Computed values

| compound | case | functional | highest harmonic wavenumber [cm-1] |
|---|---|---|---|
| aqueous [Ag(C3H4N2)(OH)] | linear, singlet, ligand bound by 1 ring N, protonated at ring N; ligand, in any protonation state: imidazole | B3LYP-D4/C-PCM with no outer waters | 3800 |
| aqueous [Al(C2H6O7P2)(H2O)5]⁺ | octahedral, singlet, ligand bound by 1 phosphoryl O, protonated at alcohol O and phosphoryl O ×2; ligand, in any protonation state: 1-hydroxyethane-1,1-diphosphonate | B3LYP-D4/C-PCM with no outer waters | 3811 |
| [GaI(H2O)5]²⁺ in aqueous solution | octahedral, singlet | B3LYP-D4/C-PCM with no outer waters | 3798 |
| Cu(C2H5O7P2)(H2O)4⁻ (aq) | distorted square pyramidal, doublet, ligand bound by 1 phosphoryl O, protonated at alcohol O and phosphoryl O; ligand, in any protonation state: 1-hydroxyethane-1,1-diphosphonate | B3LYP-D4/C-PCM with no outer waters | 3817 |
| aqueous [MoF2(OH)3(H2O)]⁻ | distorted octahedral, triplet | B3LYP-D4/C-PCM with no outer waters | 3830 |
| GeCl2(OH)3⁻ (aq) | trigonal bipyramidal, singlet | B3LYP-D4/C-PCM with no outer waters | 3747 |
| [Fe(C2H3O2)(H2O)5]+ in aqueous media | octahedral, quintet, ligand bound by 1 carboxyl O; ligand, in any protonation state: acetate | B3LYP-D4/C-PCM with no outer waters | 3834 |
| aqueous [PtCl(OH)5]²⁻ ion | octahedral, singlet | B3LYP-D4/C-PCM with no outer waters | 3774 |
| aqueous [RuO(H2O)5]²⁺ | octahedral, triplet | B3LYP-D4/C-PCM with no outer waters | 3804 |
| [Ti(C4H5O4)(OH)3(H2O)] (solvent: water) | distorted octahedral, singlet, ligand bound by 2 carboxyl O, protonated at carboxyl O; ligand, in any protonation state: succinate | B3LYP-D4/C-PCM with no outer waters | 3797 |
| [Pb(C2H3O2)(H2O)3]+ in aqueous media | roughly square pyramidal, singlet, ligand bound by 2 carboxyl O; ligand, in any protonation state: acetate | B3LYP-D4/C-PCM with no outer waters | 3831 |
| aqueous [Pb(H3SiO4)(H2O)3]⁺ | distorted seesaw, singlet, ligand bound by 1 O, protonated at O ×3; ligand, in any protonation state: silicate | B3LYP-D4/C-PCM with no outer waters | 3830 |